Simulation summary

Formula, Case, Method, Remark, C_Q (e²qQ/h) of ¹⁷O [MHz]
amorphous InGaZnO4 of low density (4.75 g/cm³), "O atom (bonded to 2 In and 1 Zn at 1.89 to 2.10 Å), defect-free, quenched sample 2", r2SCAN with semicore states, such values missed their lab check; a learned potential made the glass, 2.97